{"formula": "Al3 Cu1 Ge2 Zr3", "sg": "P-62m", "case": "Si at the Ge position (Si_Ge), 1 in every 6 substituted", "xc": "DFT (r2SCAN)", "substitutional energy [eV]": -0.14}